Calculated properties

We ran r2SCAN + spin-orbit coupling on orthorhombic SnP2O6 [No. 61] and found that its VB spin splitting is 0.00 meV, its spin-splitting parameter α of the valence band is 0.00 eV Å, its conduction-band spin splitting is 0.00 meV and its spin-splitting parameter α of the conduction band is 0.00 eV Å.

We ran r2SCAN + spin-orbit coupling on rhombohedral Na2ICl [No. 166] and found that its VB spin splitting is 0.00 meV, its spin-splitting parameter α of the valence band is 0.00 eV Å, its conduction-band spin splitting is 0.00 meV and its spin-splitting parameter α of the conduction band is 0.00 eV Å.

When orthorhombic AgLaOS [No. 54] is calculated with r2SCAN + spin-orbit coupling, the VB spin splitting is 0.00 meV, the spin-splitting parameter α of the valence band is 0.00 eV Å, the conduction-band spin splitting is 0.00 meV and the spin-splitting parameter α of the conduction band is 0.00 eV Å.

When orthorhombic Cu2AgCsCl4 [No. 23] is calculated with r2SCAN + spin-orbit coupling, the VB spin splitting is 2 meV and the conduction-band spin splitting is 0.00 meV.

When orthorhombic FeSeS [No. 31] is calculated with r2SCAN + spin-orbit coupling, the VB spin splitting is 1 meV, the conduction-band spin splitting is 21 meV and the spin-splitting parameter α of the conduction band is 0.18 eV Å.

We ran r2SCAN + spin-orbit coupling on Ag2InBS4 [I-4] and found that its VB spin splitting is 23 meV and its conduction-band spin splitting is 0.00 meV.

When cubic Zn2Ge3O8 [No. 212] is calculated with r2SCAN + spin-orbit coupling, the VB spin splitting is 0.00 meV and the conduction-band spin splitting is 0.00 meV.

We ran r2SCAN + spin-orbit coupling on IrSCl [P3m1] and found that its VB spin splitting is 340 meV and its conduction-band spin splitting is 340 meV.

When tetragonal GaLaO3 [No. 127] is calculated with r2SCAN + spin-orbit coupling, the VB spin splitting is 0.00 meV, the spin-splitting parameter α of the valence band is 0.00 eV Å, the conduction-band spin splitting is 0.00 meV and the spin-splitting parameter α of the conduction band is 0.00 eV Å.

We ran r2SCAN + spin-orbit coupling on BaIn2P2 [P21/c] and found that its VB spin splitting is 0.00 meV, its spin-splitting parameter α of the valence band is 0.00 eV Å, its conduction-band spin splitting is 0.00 meV and its spin-splitting parameter α of the conduction band is 0.00 eV Å.

When orthorhombic ZrAg2Fr2Se4 [No. 21] is calculated with r2SCAN + spin-orbit coupling, the VB spin splitting is 18 meV, the spin-splitting parameter α of the valence band is 0.11 eV Å and the conduction-band spin splitting is 0.00 meV.

We ran r2SCAN + spin-orbit coupling on Ba4AgAuO6 [Cmcm] and found that its VB spin splitting is 0.00 meV, its spin-splitting parameter α of the valence band is 0.00 eV Å, its conduction-band spin splitting is 0.00 meV and its spin-splitting parameter α of the conduction band is 0.00 eV Å.